First-principles data

| crystal | space group | system | functional | remark | result |
|---|---|---|---|---|---|
| N on O's site in amorphous In-Ga-Zn oxide (In:Ga:Zn = 3:1:1) | - | mean over sites | DFT (r2SCAN) | a learned potential made the glass; not checked against measurements, and a related check on crystals missed | transition level (+/−) above E_v 0.81 eV |
| Si-terminated (112) slab of tetragonal MoSi2 with Zr substituted at one Si site 0.5 Å below the surface | - | Zr relaxes off the site | rev-vdW-DF2 | - | Zr height above the topmost atoms of the clean surface 0.50 Å; Zr displacement from the ideal lattice site 1.55 Å; nearest Zr–Si separation 2.58 Å; nearest Zr–Mo separation 2.83 Å; atoms-in-molecules (AIM) charge of zirconium 1.19 e; maximum relaxation distance of any host atom 1.07 Å |
| hydroxylated monoclinic ZrO2(-111) slab carrying 2.3 terminal OH groups, 2.3 bridging OH groups and 2.3 H2O molecules per square nanometer | - | band of the O-H stretch of hydrogen-bonded OH bonded to two Zr (3 modes per cell), 1.3 nm² cell | rev-vdW-DF2 | not checked against measurements | out-of-plane IR intensity per cell 42 km/mol |
| H-covered diamond(001)-2×1 | - | neutral P atom on C's site, 1.01 nm² cell | r2SCAN+rVV10 | this method missed its lab check; a carrier lies partly on the slab's underside; its electronic state is in doubt | E(layer 2) − E(layer 9) -2.27 eV; segregation energy from layer 9 to layer 3 (between dimer rows), negative if favorable -1.57 eV; E_seg, 9th → 3rd layer, under a dimer row (negative if favorable) 0.25 eV; E(layer 4, between dimer rows) − E(layer 9) -0.85 eV; fourth-layer segregation energy under a dimer row, referenced to the ninth layer, negative if favourable 0.44 eV; E_seg, 9th → 6th layer (negative if favorable) -0.03 eV |
| one Ti atom on substrate-free monolayer 1H-MoSe2 with a Mo-centred vacancy including three of its first-shell Se atoms (cut from the top face) | - | where it lands from below | r2SCAN+rVV10 | - | electrons lost by Ti according to Bader charge analysis 1.38 e; Hirshfeld atomic spin moment, Ti 0.00 μB; total magnetization 0 μB; shortest Ti–Se interatomic distance 2.47 Å; shortest Ti–Mo interatomic distance 2.77 Å |
| clean Ru(0001) vs. hydroxylated m-ZrO2(-111) with 4.5 bridging OH/nm² | - | initial uptake of tricarbonyl(trimethylenemethane)ruthenium after the inhibitor trimethoxy(propyl)silane (100 Pa; a full layer wherever it stays), precursor at 10 Pa | transition-state theory on r2SCAN+rVV10 (no better than guessing on published processes) | this method missed its lab check on sticking probabilities; first steps on ideal surfaces, not a film's selectivity; this approach missed its lab check on selectivity; uptake on Ru(0001) may be too high; uptake on ZrO2 may be too low | log10 uptake rate on Ru(0001) minus log10 uptake rate on ZrO2 at 150 °C 35.9; log10 uptake rate on Ru(0001) minus log10 uptake rate on ZrO2 at 250 °C 28.9; log10 uptake rate on Ru(0001) minus log10 uptake rate on ZrO2 at 350 °C 24.1 |
| gaseous OsO3F⁻ | - | singlet, anion of: fluorotrioxoosmium | PBE0-D3(BJ)//ωB97X-D3(BJ) | - | S–T gap E_triplet − E_singlet (without ZPVE) 0.24 eV |
| isolated neutral Ga–Ag atom pair | - | lowest electronic state found, spin-unrestricted | scalar-relativistic MP2 | unlike r2SCAN's | N_α − N_β at R = 1.3 Å 0.00 |
| Ru | P63/mmc | slip by 1/3[-12-10] on (10-10), under 3% compressive strain along the plane's normal, counting the work against that constant stress | PBEsol on r2SCAN geometries | not checked against measurements | unstable stacking fault energy γ_usf with relaxation only normal to the slip plane 1663 mJ/m² |
| HfSiO4 | I41/amd | N on O's site next to P on Si's site, charge -2, Cs symmetry | HSE06 at r2SCAN's lattice | - | d(P–N) at the defect 1.566 Å |
| *SiH3I → *SiH3 + *I on the Si/Ti-terminated Ti5Si3(0001) facet | - | - | harmonic transition-state theory on r2SCAN+rVV10//rev-vdW-DF2 | the same calculation in rev-vdW-DF2 missed its lab check on barriers; run without spin, with rev-vdW-DF2's change with spin added; the program warned about an electronic state; an adsorbate has partly split; it probably has a faster way to split | base-10 logarithm of the forward reaction rate constant in s⁻¹ at 200 °C 6.8; base-10 logarithm of the forward reaction rate constant in s⁻¹ at 300 °C 7.7; base-10 logarithm of the forward reaction rate constant in s⁻¹ at 400 °C 8.4 |
| polar orthorhombic (Pca21) Hf0.5Zr0.5O2 with Y on 6.25% of the cation sites and Ta on 6.25% of the cation sites | - | stress-free, one quasi-random Hf14Zr14Y2Ta2O64 cell, uniform polarization reversal with the polar and spacer layers swapping roles | DFT (PBEsol) | the same calculation in r2SCAN+rVV10 missed its lab check; another path to the same state is lower; real films switch at far lower fields | forward intrinsic coercive field (maximum-slope estimate from the switching path) 14.3 MV/cm; backward-switching intrinsic E_c, from the steepest gradient of the energy–polarization path 14.4 MV/cm |
| solid Al(iPr-amd)3 | - | molecular crystal, space group R3, 1 formula unit per primitive cell, hypothetical packing copied from the In analogue, an ordered model of a disordered crystal | r2SCAN+rVV10//rev-vdW-DF2 | the same calculation in rev-vdW-DF2 missed its lab check on differences between like compounds | static energy of sublimation ΔE_sub, phonons and molecular vibrations excluded 152.8 kJ/mol; latent heat of sublimation at 298 K 149.3 kJ/mol |
| anatase TiO2 with 1 Be for Ti and 2 F for O in 8 formula units | - | lowest arrangement found, stress-free | r2SCAN+rVV10 | this method missed its lab check; these methods wrongly put other TiO2 phases below rutile | energy with the rutile phase taken as zero 38.1 meV per formula unit |
| silanol-terminated SiO2 (α-cristobalite, (101) face) with 4.9 single ≡Si–OH sites per nm² | - | surface O atom (bonded to Si, and to Hf of the adsorbate; 0.2 Å below the adsorbate-free surface's top heavy atom) beside the adsorbed product of the step O-H* + HfCp2Cl2 → O-Hf(C5H5)2Cl* + HCl, coverage 0.61 per nm² | HSE06 ΔSCF on r2SCAN+rVV10 geometries | its lab check passed, but had no case like this; the product may have lower forms | O 1s BE (vs. E_vac of the adsorbate-free surface, one-point calibration to experiment) 536.65 eV; O 1s BE shift from the substrate signal -1.30 eV |
| Si0.5Ge0.5(100)-(2×1):H surface with one H bonded to each dimer atom | - | recoil ejection of GeH from the surface, kick along the outward normal to the group GeH as a whole, which has 2 Ge-Ge and 1 Ge-Si bonds to the surface and whose Ge lies 1.45 Å below the highest atom, 1.22 nm² cell at 0 K, one trajectory after a recoil of 8.735 eV | r2SCAN molecular dynamics | - | GeH height at 118.23 fs relative to its initial position 3.51 Å; GeH height at 149.83 fs relative to its initial position 4.00 Å; GeH height at 194.9 fs relative to its initial position 4.51 Å |